DFT results

Calculations on the reactant complex of the gas-phase ligand exchange SiH3N(CH3)2 + Al(CH3)3 → SiH2(CH3)(N(CH3)2) + AlH(CH3)2 (total electron spin 0) with ωB97X-D3(BJ) yield a d(Al–H) for the bond formed by the reaction of 3.24 Å and a Mayer bond order of the Al–H bond formed in the reaction of 0.00.
With ωB97X-D3(BJ), we obtain for the reactant complex of the gas-phase ligand exchange AlH(CH3)2 + Al(C2H5)3 → Al(C2H5)(CH3)2 + AlH(C2H5)2 (singlet) a r_Al–H (bond cleaved in the reaction) of 1.59 Å, a Mayer bond order for the aluminum–hydrogen bond that undergoes cleavage in the reaction of 0.99, a r_Al–C (bond cleaved in the reaction) of 2.15 Å, a Mayer bond order for the aluminum–carbon bond that undergoes cleavage in the reaction of 0.54, a d(Al–C) for the bond formed by the reaction of 2.13 Å and a Mayer bond order of the Al–C bond formed in the reaction of 0.56.
With ωB97X-D3(BJ), we obtain for gaseous AlH2I (name: dihydridoiodoaluminium) a r(Al-H) (center to ligand) of 1.572 Å, an internuclear separation R(Al–I) of 2.451 Å, a hydrogen–aluminum–hydrogen angle of 124 degrees and a bond angle ∠(H–Al–I) of 118 degrees.
Calculations on the gas-phase ligand exchange AlH(CH3)2 + Zn(C2H5)2 → Al(C2H5)(CH3)2 + ZnH(C2H5) with ωB97X-D3(BJ) yield a bond length r(Al–H) (reactant 1, reacting bond) of 1.59 Å, a Mayer bond order of the first reactant's reacting aluminum–hydrogen bond of 0.94, a Hirshfeld charge of Al in the first reactant of 0.55 e, a Zn–C interatomic distance for the bond undergoing reaction in the second reactant of 1.96 Å, a Mayer bond order of the reacting Zn-C bond in the second reactant of 0.97 and a net atomic charge of Zn in the second reactant from Hirshfeld analysis of 0.48 e.
With ωB97X-D3(BJ), we obtain for gaseous AlH(OSiMe3)⁻ (singlet, anion of: hydrido(trimethylsiloxo)aluminium) a r(Al-H) (center to ligand) of 1.731 Å, an internuclear separation R(Al–O) of 1.798 Å and a bond angle ∠(H–Al–O) of 97 degrees.
With ωB97X-D3(BJ), we obtain for gaseous AlH2(NHtBu) (name: (tert-butylamido)dihydridoaluminium) a r(Al-H) (center to ligand) of 1.586 Å, an internuclear separation R(Al–N) of 1.770 Å, a hydrogen–aluminum–hydrogen angle of 123 degrees, a smallest H–Al–N valence angle of 115 degrees and a largest hydrogen–aluminum–nitrogen bond angle of 123 degrees.
With ωB97X-D3(BJ), we obtain for gaseous AlH2(tBu)⁺ (doublet, cation of: (tert-butyl)dihydridoaluminium) a r(Al-H) (center to ligand) of 1.557 Å, a r(Al-C) (center to ligand) of 2.174 Å, a bond angle ∠(C–Al–H) of 109 degrees and a hydrogen–aluminum–hydrogen angle of 142 degrees.
With ωB97X-D3(BJ), we obtain for the transition state for the gas-phase silylation reaction AlH(CH3)2 + Si2Cl6 → Al(SiCl3)(CH3)2 + SiHCl3 (reaction path with spin multiplicity 1) a distance between the Al and H atoms of the bond being broken of 1.85 Å, a Mayer bond order for the Al-H bond being cleaved of 0.27, a r_Si–Si (bond being broken) of 2.52 Å, a Mayer bond order of the breaking Si-Si bond of 0.70, an incipient Al–Si bond distance of 2.82 Å and a Mayer bond order (MBO) of the Al–Si bond being formed of 0.13.